| Compound | Symmetry | Case | Functional | Remark | Result |
|---|---|---|---|---|---|
| zincblende gallium arsenide | F-43m | P at the Ga position, total spin moment of 0 μB in the +2 charge state and 1 μB in the +1 charge state | HSE06 | such values missed their lab check | relaxation energy (charge +2, from the geometry of charge +1) 0.19 eV; Huang Rhys factor (charge +2, from the geometry of charge +1) 9.9; effective phonon energy (charge +2, along the +2/+1 configuration coordinate) 19 meV; relaxation energy (charge +1, from the geometry of charge +2) 0.19 eV; Huang Rhys factor (charge +1, from the geometry of charge +2) 9.9; effective phonon energy (charge +1, along the +2/+1 configuration coordinate) 18 meV |
| dissociation of adsorbed N₂ into 2 adsorbed N atoms on Al/Co-terminated CoAl(110) | - | - | rev-vdW-DF2 | not checked against measurements | reaction energy (each species adsorbed separately) -0.65 eV |
| gas-phase reaction B(NH2)(NMe2)2 → B(NMe2)2 + NH2 | - | - | a collision-limit estimate on CCSD(T)//PBE0-D3(BJ) | not checked against measurements | log10 of an upper bound on the high-pressure rate constant in s⁻¹ (200 °C) -37.2; log10 of an upper bound on the high-pressure rate constant in s⁻¹ (300 °C) -27.4; log10 of an upper bound on the high-pressure rate constant in s⁻¹ (400 °C) -20.5 |
| substitutional Ge on the Mo site in freestanding 2H-MoTe₂ monolayer | - | - | r2SCAN+rVV10 | a lower bound, as the guest's own compounds aren't counted; not checked against measurements | formation energy when neutral (Mo-rich, with Ge from diamond-structure Ge) 3.19 eV; formation energy when neutral (Te-rich, with Ge from diamond-structure Ge) 2.53 eV |
| wurtzite zinc oxide | - | Cr in an interstitial position | DD-RSH-CAM | this charge state isn't settled | distance from the Cr atom to its nearest neighbour, O (charge +4) 1.74 Å; distance from the Cr atom to its nearest neighbour, O (charge +3) 1.91 Å |
| 3C-SiC | F-43m | vacancy of C next to a vacancy of C, 3C polytype, charge +1, spin 1/2, about Cs symmetry, nucleus: Si with 3 C at 1.87 to 1.91 Å and 1 Si at 2.63 Å, with the most spin, mean of 2 alike | r2SCAN on HSE06 geometries | the isotropic part lacks core polarization | isotropic ²⁹Si hyperfine coupling a -235 MHz; axial ²⁹Si hyperfine coupling b (A∥ = a + 2b) -29.0 MHz |
| Al₂O₃/Al₀.₂₅Ga₀.₇₅N(0001) interface with a nearby nitrogen vacancy | - | 1.5 Å into the Al0.25Ga0.75N from interface 1, the Ga face, (0001), of Al0.25Ga0.75N against Al2O3, total charge +2, reaction: H in the N vacancy → the vacancy + H on a nearby anion | HISS | one path at one site in one model; the products have a lower arrangement; not checked against measurements | reverse barrier 1.09 eV; reaction energy (final less initial state) 0.88 eV |
| amorphous InGaZn₄O₇ with an amorphous Al₂O₃ overlayer | - | Zn atom (bonded to 4 O at 1.93 to 2.05 Å; 5.3 Å into the amorphous InGaZn4O7 from the interface) in a stack | HSE06 ΔSCF | atoms' shifts narrowly missed their lab check; one small model of the interface | core-level Zn 2p binding-energy shift (relative to the mean line inside the amorphous InGaZn4O7) 0.11 eV |
| the gas-phase dissociative ionization e⁻ + Ir(MeCp)(CO)2 → Ir(CO)2 + MeCp⁺ + 2 e⁻ | - | - | ωB97M-V//ωB97X-D3(BJ) | not checked against measurements; a ground state's spin is unsure | thermochemical threshold energy at 0 K 12.00 eV |
| hydrogenated amorphous silicon, with 10% H (modelled as H12Si108) | - | one CH4 molecule | r2SCAN on r2SCAN+rVV10 geometries | not checked against measurements; a learned potential made the glass | solution energy at the lowest site (from the free gas, negative if bound, median over 5 cells) 0.33 eV |
| clean α-Al₂O₃(0001) surface | - | C atom (in C4H12NSi; bonded to 3 H and Si; C-Si 1.84 Å) of the adsorbed product of the step SiMe2(NMe2)2 → SiMe2(NMe2)* + NMe2*, surface coverage 0.73 nm⁻² | r2SCAN ΔSCF on r2SCAN+rVV10 geometries | its lab check passed, but had no case like this; the product may have lower forms | core-level C 1s binding energy (from the vacuum level of the adsorbate-free surface, calibrated to one measured line) 288.57 eV |
| ring opening of adsorbed cyclo[CCCCHCHCH] to CCHCHCHCC* on Rh(211) | - | - | RPBE//rev-vdW-DF2 | not checked against measurements | reaction energy (each species adsorbed separately) -0.25 eV |
| gas-phase dissociation Htriaz⁺ (rearranged) → (CH3)2CHNNNH + iPr⁺ | - | parent molecule: 1,3-diisopropyltriazene | ωB97M-V//ωB97X-D3(BJ) | not checked against measurements; the ion is at best metastable | dissociation energy at 0 K 3.13 eV |
| ZB indium arsenide | - | Cr at the In position | HSE06 | a charge may not be stable; this method missed its lab check | highest stable charge 1 e; lowest stable charge 0.00 e |
| MgSiO₃ in the amorphous state | - | reaction Mg-O + H2O → Mg-OH + H-O of one molecule with one Mg-O bond, one representative bond of length 1.99 Å between the attacked Mg (bound to 5 O) and the departing O (bound to 1 Si and 2 Mg, at 121° and 145° to the bond) | r2SCAN+rVV10 | a learned potential made the glass; other bonds change too | zero-point correction to the energy of the molecule beside the bond before it reacts (relative to the free gas and the empty glass) 0.14 eV |
| hexagonal WC (tungsten carbide) | P-6m2 | free-standing (0001) nanofilm (thickness 2.98 nm), 21-layer slab, W-terminated on both sides | RPBE on rescaled r2SCAN geometries | not checked against measurements | excess energy over the bulk crystal (0 K, surplus atoms referred to W metal) 0.139 eV/atom; excess energy per nominal surface area (0 K, surplus atoms referred to W metal) 3.13 J/m² |